{"compound": "gaseous ReO3(OMe)⁺", "system": "doublet, cation of: methoxotrioxorhenium", "method": "ωB97X-D3(BJ)", "max. Hirshfeld spin on one terminal O atom at the central Re": 0.87, "integrated spin density on the MeO moiety (Hirshfeld partitioning)": -0.02}